Simulation summary

SevenNet-l3i5 (machine-learned potential) run on Zr2Mo2C3N (R-3m, #166) (remark: without LO-TO splitting) finished: ω_max(Γ) = 666 cm-1
MACE-MPA-0 (machine-learned potential) run on Cd6SnS3Se4 (Cm, #8) (remark: without LO-TO splitting) finished: ω_max(Γ) = 216 cm-1
DFT-r2SCAN run on CsNaPdSi2 (P-6m2, #187) (remark: without LO-TO splitting) finished: ω_max(Γ) = 675 cm-1
DFT-r2SCAN run on CoPd2 (Cmcm, #63) (remark: without LO-TO splitting) finished: ω_max(Γ) = 227 cm-1
r²SCAN+D3(BJ) run on WTaS4 (P-6m2, #187) (remark: without LO-TO splitting) finished: ω_max(Γ) = 423 cm-1
SevenNet-0 (machine-learned potential) run on MgV3O8 (C2/m, #12) (remark: without LO-TO splitting) finished: ω_max(Γ) = 916 cm-1
CHGNet 0.3.0+D3(BJ) (machine-learned potential) run on C6H10N2O4 (Ibam, #72) (remark: without LO-TO splitting) finished: ω_max(Γ) = 2962 cm-1
MACE-MPA-0 (machine-learned potential) run on GdNiSn4Ge2 (R-3m) (remark: without LO-TO splitting) finished: ω_max(Γ) = 180 cm-1